Co7Pt (Fmm2) by PET-OMat-S (machine-learned potential) => bulk modulus 166 GPa